Formula	Space group	System	Functional	Remark	Formation energy relative to that of off-center P on Ti's site [eV]
TiSi2	Fddd, no. 70	P on Si's site near Si on Ti's site, with a the shortest axis and c the longest	PBEsol	not checked against measurements	-0.52